Vacancy-mediated migration of Al in TiTaN₂ (space group I4₁/amd, #141) (ordered-alloy cell, substitutional defect at N as a complex with a N monovacancy) was studied in HSE06 on r²SCAN geometries (remark: not checked against measurements; a hybrid on so coarse a k-mesh is unreliable in a metal; activation energies built on it missed their lab check), where its migration barrier Em (∥ [010]) equals 1.38 eV.
Within GGA-PBEsol, diffusion of the Si vacancy along the (011) twin boundary in C54 TiSi2 (a < b < c) (remark: not checked against measurements) is found to have a [100] migration barrier of 0.65 eV, a [011̄] migration barrier of 0.70 eV, a minimum migration barrier over directions, relative to the bulk value of 0.17 eV and a migration barrier in the easiest direction minus the bulk's, plus the segregation energy of -0.24 eV.